Calculated properties

Crystal & Symmetry & Theory & Remark & V/N [Å^3/atom] \\
\hline
Cr2Ru2N & P4/mmm & PBEsol & doubtful & 11.2 \\